HSE06 hybrid DFT run on m-ZrO2, Ga–Al defect pair (Ga_Zr–Al_Zr), charge -1, spin 1/2, about C1 symmetry, nucleus: Zr with 7 O at 2.05 to 2.35 Å, 4.89 Å from the atom with the most spin (remark: this charge is never the stable one; the isotropic part is numerically unsure by about 3 MHz; the isotropic part lacks core polarization) finished: A(⁹¹Zr) principal value (smallest in magnitude) = -1.92 MHz, zirconium-91 principal hyperfine coupling (intermediate in magnitude) = -1.97 MHz, ⁹¹Zr principal hyperfine coupling constant of largest magnitude = -3.15 MHz
r2SCAN meta-GGA run on TaAs (I41md), free-standing 0.59 nm thick (001) film, 4 atomic layers, unlike faces with the top one Ta-terminated, with 8.4 N atoms/nm² adsorbed in an ordered layer on the top face, 300 K, current along the more conductive in-plane <100> axis, by projection on atomic spheres finished: fraction of the ballistic conductance carried by the adsorbed N atoms = 13.8 %, relative contribution of atomic layer 1 from the top (tantalum) to the ballistic conductance = 23.0 %, relative contribution of atomic layer 2 from the top (arsenic) to the ballistic conductance = 12.1 %, relative contribution of atomic layer 3 from the top (tantalum) to the ballistic conductance = 33.4 %, relative contribution of atomic layer 4 from the top (arsenic) to the ballistic conductance = 17.7 %
B3LYP-D4/C-PCM run on second transition-state structure of H3PO4-mediated Hf-O bond rupture in aqueous Hf(OSiH3)2(OH)-OSiH3 (Hf silicate cluster), 3 further explicit waters, etchant at 1 mol/L, a path on which the metal first binds the new group; at this point: 2 H transfers finished: Hf–O distance to the leaving group = 2.148 Å, absolute value of the imaginary frequency = 640 cm⁻¹
LC-ωPBE-D3(BJ)/SMD//B3LYP-D4 with no outer waters run on [WO(OH)3(H2O)2](aq) + H4SiO4(aq) = [WO(H3SiO4)(OH)2(H2O)2](aq) + H2O, ligand, in any protonation state: silicate (remark: not checked against measurements, and ωB97M-V/SMD's mean absolute error on binding constants is 9.3 log units) finished: logarithm of the equilibrium constant (log_10 K) at 25 °C = 2.1
r²SCAN + Landauer transport run on Mn-substituted Σ5 (210)[001] STGB (Al site) of CsCl-type NiAl, solute coverage 1.36 atoms/nm² (remark: this method missed its lab check on pure metals' clean boundaries; what a magnetic solute adds depends strongly on the functional; may not be converged) finished: specific resistance for spin-up electrons = 1.69 fΩ m², spin-down specific resistance = 1.75 fΩ m²
HSE06 on r²SCAN geometries run on a-InGaZnO (In:Ga:Zn = 2:1:1), Ga atom (bonded to 4 O; 3.04 Å from the defect) at an O vacancy with one H 2.3 Å away (charge -1; as H on metal; the missing O was bonded to 1 In and 2 Ga; the metals nearest to the vacant site are Ga at 1.7 Å, In at 1.7 Å, Ga at 2.2 Å, Zn at 3.2 Å and In at 3.2 Å) (remark: such values missed their lab check; a learned potential made the glass; it may ionize in a larger cell; metals trap two of the electrons, and in HSE06 such forms are almost never as stable as charge +1) finished: nuclear quadrupole coupling constant C_Q of ⁷¹Ga = 22.8 MHz
r2SCAN meta-GGA run on Ru (#194), suspended (0001)-oriented film, 2.99 nm in thickness,, 14-atomic-layer slab, ordered H adsorption on the top side at a coverage of 7.9 × 10¹⁴ atoms/cm², conduction along [11-20] at 300 K (remark: not checked against measurements) finished: ballistic conductance per unit width G/W = 53.9 G₀/nm, specific ballistic conductance Gb/A = 1.40 ×10¹⁵ S/m², specific ballistic conductance (G/A) divided by its bulk value = 0.960, σ/σ_bulk (same constant τ) = 0.791, ballistic conductance relative to the clean film along the same crystal direction = 0.930
rev-vdW-DF2 run on single Zr adatom on bare CoSi2(111), ending in a Si-Co-Si trilayer (remark: the same calculation in r2SCAN+rVV10 missed its lab check on metal adatoms) finished: ΔE_ads from the free atom (negative = exothermic) = -7.512 eV